Calculated properties

Task: estimate the DFT-HSE06 result for W<sub>In</sub>–V<sub>Ga</sub> in InGaZnO<sub>4</sub> (space group P2/m, no. 10) (Ga and Zn ordered in rows, charge -1, spin 1/2, on the In site with 6 O at a mean 2.19 Å, about C1 symmetry, nucleus: W with 6 O at 1.80 to 2.10 Å, part of the defect and with the most spin) (remark: sensitive to the k-mesh).
Answer: Voronoi atomic spin population ρ 0.776 electrons, s-projected spin magnetization within the atom's PAW sphere 0.062 electrons, PAW-sphere p spin population of the atom 0.002 electrons, d-projected spin magnetization within the atom's PAW sphere 0.749 electrons and f-electron spin density integrated over the atomic PAW sphere 0.001 electrons